crystal	case	method	remark	result
hydroxylated α-cristobalite SiO2(101) (single silanols, 4.9 OH/nm²)	band of the bend of CH bonded to two C and Hf (mixed with the C-C stretch of CH bonded to two C and Hf; the highest in wavenumber of 5 such; 4 modes per cell) at the reacting site after the step O-Hf(C5H5)2Cl* + H2O → O-Hf(C5H5)2(OH)* + HCl (earlier: HfCp2Cl2 binds at O-H and loses Cl as HCl), lateral cell size 1.6 nm²	rev-vdW-DF2	such values missed their lab check in r2SCAN+rVV10; the product may have lower forms	intensity-weighted harmonic frequency ΣI_iω_i/ΣI_i 1433 cm-1
Si3H8(ads) → SiH3SiHSiH3(ads) + H(ads) over Cl-precovered (7.2 per nm²) Ru/Si-terminated RuSi(110) of the CsCl type	simulation cell of 0.97 nm² in the surface plane	harmonic transition-state theory on RPBE//rev-vdW-DF2	the surface itself rearranges; the layer rearranges into a higher form than its reference, and a lower one may exist; it may split as it lands; the barrier may be too high, as the path starts above the reactants' lowest state	log₁₀ of the forward rate constant k_f (s⁻¹) at 200 °C 0.3; log₁₀ of the forward rate constant k_f (s⁻¹) at 300 °C 2.6; log₁₀ of the forward rate constant k_f (s⁻¹) at 400 °C 4.2
baddeleyite (ZrO2)	nearest-neighbor Ti_Zr–Si_Zr pair, charge +1, spin 1/2, about C1 symmetry, nucleus: Ti with 6 O at 1.81 to 2.29 Å, part of the defect, 4.85 Å from the atom with the most spin	HSE06	transition-metal guests' couplings missed their lab check; a lower, rearranged state exists	isotropic hyperfine parameter a for ⁴⁷Ti 0.09 MHz; A_dip(⁴⁷Ti) (A∥ = A_iso + 2A_dip) -0.07 MHz
the reaction Al(CH3CH(CH2)CH3)2Cl* → Al(CH3CH(CH2)CH3)2* + Cl* on Al-terminated D023-ZrAl3(110)	-	harmonic transition-state theory on r2SCAN+rVV10//rev-vdW-DF2	the same calculation in rev-vdW-DF2 missed its lab check on barriers	log₁₀ of the forward rate constant k_f (s⁻¹) at 200 °C 11.2; log₁₀ of the forward rate constant k_f (s⁻¹) at 300 °C 11.5; log₁₀ of the forward rate constant k_f (s⁻¹) at 400 °C 11.7; log10 of the backward rate constant in site⁻¹ s⁻¹ at 300 °C and unit coverages 10.2; common logarithm of the reaction probability per molecule striking the surface from the gas at 300 °C 0.0